LAK ΔSCF on r2SCAN geometries predicts that a Zn atom (neighbours O at 1.85, 1.93, 2.06 and 2.16 Å; nearest metal In at 2.98 Å; 2.73 Å from the defect) at interstitial H (charge +1; as a hydroxyl; nearest metals Zn at 2.6 Å, Zn at 2.6 Å, Zn at 2.7 Å, In at 2.9 Å and Ga at 3.1 Å) in amorphous InGaZnO4 (cooled at 270 K/ps) (remark: not checked against measurements; a learned potential made the glass; without the cell's charged background, about 0.2 eV higher per unit of positive charge) has a core-level Zn 2p binding-energy shift (relative to its element's mean in the defect-free film) of 0.23 eV.